Formula; Symmetry; Functional; Result; measured
rhombohedral Cu2La2SO3; R-3m, no. 166; PBEsol0; "photon energy at which the absorption coefficient reaches 10 μm⁻¹ 4.546 eV; reflectivity at 589 nm 13.45 %; real part of the complex refractive index at 589 nm 2.158; extinction coefficient at 589 nm 0.000; real part of the complex refractive index at 193 nm 2.266; extinction coefficient at 193 nm 0.999"; -
Ag2Zn2TeO6; C2/m; EV93; "photon energy at which the absorption coefficient reaches 10 μm⁻¹ 3.647 eV; reflectivity at 589 nm 13.42 %; real part of the complex refractive index at 589 nm 2.156; extinction coefficient at 589 nm 0.024; real part of the complex refractive index at 193 nm 1.762; extinction coefficient at 193 nm 0.916"; -
Al4Ga2AsP5; P1; r2SCAN; "photon energy at which the absorption coefficient reaches 10 μm⁻¹ 3.262 eV; reflectivity at 589 nm 27.30 %; real part of the complex refractive index at 589 nm 3.188; extinction coefficient at 589 nm 0.000; real part of the complex refractive index at 193 nm 1.641; extinction coefficient at 193 nm 2.982"; -
tetragonal ZnSe (zinc(II) selenide); P42/mnm, no. 136; PBEsol; "photon energy at which the absorption coefficient reaches 10 μm⁻¹ 3.007 eV; real part of the complex refractive index at 193 nm 2.275; extinction coefficient at 193 nm 2.279"; ZnSe (F-43m): refractive index = 2.4 (infrared)